Computed values

near-interface Sn_In plus H in an a-HfO<sub>2</sub>/a-In<sub>2</sub>O<sub>3</sub> stack, 0.3 Å into the a-In<sub>2</sub>O<sub>3</sub> from interface 1
functional: r2SCAN
remark: one site in one model; shallow levels aren't counted; its depth differs with its charge
stable charge across the gap of amorphous In2O3: 2 e